Calculated properties

Formula & System & Method & Remark & Result \\
\hline
OH-terminated α-cristobalite SiO$_2$(101) with 4.9 single Si-OH groups per nm² & band of the wag of CH2 bonded to two C (one mode per cell) at the reacting site after the step O-H* + Si(nPr)Cl3 → O-Si(nPr)Cl2* + HCl, 1.6 nm² cell & rev-vdW-DF2 & not checked against measurements; the product may have lower forms & per-cell infrared absorption intensity for light polarized normal to the surface 0.1 km/mol \\
(0001)-oriented β-Si$_3$N$_4$ with 6.0 NH$_2$ and 6.0 NH surface species per nm² & band of the rock of CH2 bonded to C and Si (mixed with the rock of CH2 bonded to two C; one mode per cell) at the reacting site after the step N-H* + Si(nPr)(OMe)3 → N-Si(nPr)(OMe)2* + MeOH, 1.5 nm² cell & PBEsol & not checked against measurements; the product may have lower forms; rough, from few k-points & in-plane IR intensity per cell (x + y) 40 km/mol \\
amorphous InGaZnO$_4$ surface model (OH coverage = 6.9 nm⁻²) & band of the Si-O stretch of O bonded to Ga and Si (mixed with the Ga-O stretch of O bonded to Ga and Si; one mode per cell) at the reacting site before the step O-H* + O-SiH3* → (O)2SiH2* + H2 (earlier: SiH3(NiPr2) binds at O-H and loses NiPr2 as HNiPr2), 1.2 nm² cell & PBEsol & not checked against measurements; one small patch, and a learned potential made the glass & per-cell infrared absorption intensity for light polarized normal to the surface 19 km/mol \\
bare Mo(110) & band of the bend of CH bonded to two C and two Mo (mixed with the C-C stretch of CH bonded to two C and two Mo; the 3rd highest in wavenumber of 7 such; 2 modes per cell) at the reacting site before the step C5H5* + H* → CpH (earlier: CpH dissociates at a bond to H), 1.1 nm² cell & rev-vdW-DF2 & not checked against measurements & per-cell infrared absorption intensity for light polarized normal to the surface 0.2 km/mol \\
clean Ru(0001) & band of the Ru-O stretch of O bonded to Mo and Ru (one mode per cell) at the reacting site after the step MoO2Cl* → MoO2* + Cl* (earlier: MoO2Cl2 dissociates at its bond to Cl), 1.0 nm² cell & r2SCAN+rVV10 & not checked against measurements; the product may have lower forms & per-cell infrared absorption intensity for light polarized normal to the surface 6.0 km/mol \\
clean Si(001)-2×1 & band of the bend of SiH bonded to three Si (2 modes per cell) at the reacting site after the step NH3(g) → NH2* + H* (at the two atoms of one dimer (bare Si and bare Si)), 2.4 nm² cell & r2SCAN+rVV10 & not checked against measurements; the product may have lower forms & per-cell infrared absorption intensity for light polarized normal to the surface 0.4 km/mol \\
hydroxylated α-Al2O3(0001), with 15.3 bridging OH per nm² & band of the rock of CH3 bonded to N (mixed with the bend of OH bonded to two Al; the 2nd highest in wavenumber of 3 such; 2 modes per cell) at the reacting site before the step O-H* + O-SiMe2(NMe2)* → (O)2SiMe2* + HNMe2 (earlier: SiMe2(NMe2)2 binds at O-H and loses NMe2 as HNMe2), 1.4 nm² cell & PBEsol & not checked against measurements & per-cell infrared absorption intensity for light polarized normal to the surface 2.0 km/mol \\
HfO$_2$(001) (monoclinic, hydroxylated, 7.6 bridging OH/nm²) & band of the antisymmetric Hf-O stretch of O bonded to three Hf (mixed with the symmetric Hf-O stretch of OH bonded to two Hf; the 3rd highest in wavenumber of 3 such; one mode per cell) at the reacting site after the step O-H* + HfCl4 → O-HfCl3* + HCl, 1.1 nm² cell & r2SCAN+rVV10 & not checked against measurements; the product may have lower forms; less sure, as it couples to atoms that were held & per-cell infrared absorption intensity for light polarized normal to the surface 1.2 km/mol \\
hydroxylated h-La$_2$O$_3$(0001) (10.0 OH nm⁻²) & band of the rock of CH3 bonded to Si (the higher in wavenumber of 2 such; 3 modes per cell) at the reacting site after the step O-H* + SiMe3(NMe2) → O-SiMe3* + HNMe2, 1.2 nm² cell & rev-vdW-DF2 & not checked against measurements; one of several forms of this termination; the product may have lower forms & per-cell infrared absorption intensity for light polarized normal to the surface 2.6 km/mol \\
clean Ir(111) & band of the symmetric Co-C stretch of CH bonded to two C and Co (one mode per cell) at the reacting site after the step CoCp(CO)2 → Co(C5H5)(CO)* + CO*, 1.0 nm² cell & rev-vdW-DF2 & not checked against measurements; the product may have lower forms & per-cell infrared absorption intensity for light polarized normal to the surface 0.7 km/mol \\